- MoCu$_3$RuNi$_3$ (No. 38): DFT (PBEsol) formation energy 0.17 eV/atom
- Ag$_7$Ni$_2$ (No. 139), optimized from an Immm cell: PET-OMat-S (machine-learned potential) formation energy 0.07 eV/atom
- YbSb2O4I (P4/mmm): MACE-MPA-0 (machine-learned potential) formation energy -1.85 eV/atom
- Sn$_2$Te$_5$ (No. 12): PET-MAD-S 1.6 (machine-learned potential) formation energy -0.10 eV/atom
- MnZn2 (P4/mmm): DFT (PBEsol) (remark: not the ground state) formation energy 0.25 eV/atom
- Ti6CuTeSe (P-6): r2SCAN+SOC formation energy -0.52 eV/atom
- ordered Hf$_{0.5}$Zr$_{0.5}$WSi (No. 38): MACE-MPA-0 (machine-learned potential) formation energy -0.17 eV/atom
- Ca$_2$Co$_2$SiN (No. 71): MACE-MPA-0 (machine-learned potential) formation energy -0.59 eV/atom
- Y$_4$AuZn (No. 123): r2SCAN meta-GGA formation energy -0.43 eV/atom
- CaAg$_2$GeS$_4$ (No. 121): DFT (PBEsol) formation energy -0.70 eV/atom
- NaLaIn₂I₆ (R3): r2SCAN meta-GGA formation energy -1.34 eV/atom
- Y$_3$Li$_4$Ge$_4$ (No. 71): DFT (PBEsol) formation energy -0.72 eV/atom